r2SCAN+rVV10 run on Ti2Ga3N(0001) surface in P-3m1, trigonal finished: work function = 4.58 eV
r2SCAN run on Ni4B3(010) surface in P2_1/c, monoclinic, NM calculation finished: work function = 5.10 eV
r2SCAN run on HfTi2Ni2(40-3) surface in C2/m, monoclinic, NM calculation finished: work function = 3.41 eV
r2SCAN run on Sr2Al7Ge(001) surface in P4/mmm, tetragonal finished: work function = 2.32 eV